Simulation summary

Calculations on V(N(CH3)2)4 + CH3 → V(CH3NCH2)(N(CH3)2)3 + CH4 in the gas phase with r²SCAN-D4//ωB97X-D3(BJ) (remark: the same calculation in ωB97M-V missed its lab check on activation energies) yield an activation enthalpy ΔH‡ at 298 K for the triplet pathway from isolated reactants of 10.0 kJ mol⁻¹.